{"formula": "β-gallium oxide", "sg": "C2/m, #12", "case": "vacancy–Ge complex (V_Ga–Ge_Ga), charge 0, spin 1, on the Ga site with 4 O at a mean 1.84 Å and the Ga site with 4 O at a mean 1.84 Å, about C2h symmetry, nucleus: Ga with 4 O at 1.83 to 1.88 Å, 3.25 Å from the atom with the most spin, mean of 4 alike", "xc": "DD-PBE0 on HSE06 geometries", "remark": "the isotropic part lacks core polarization", "A_iso(⁶⁹Ga) [MHz]": -1.53, "Ga-69 dipolar hyperfine constant A_dip (A∥ = A_iso + 2A_dip) [MHz]": 0.20}
{"formula": "α-gallium nitride", "case": "Ga monovacancy, charge -2, spin 1/2, about Cs symmetry, nucleus: Ga with 4 N at 1.94 to 1.96 Å, 4.74 Å from the atom with the most spin, mean of 2 alike", "xc": "PBEsol on HSE06 geometries", "remark": "the isotropic part lacks core polarization", "A_iso(⁶⁹Ga) [MHz]": 4.21, "Ga-69 dipolar hyperfine constant A_dip (A∥ = A_iso + 2A_dip) [MHz]": 1.88}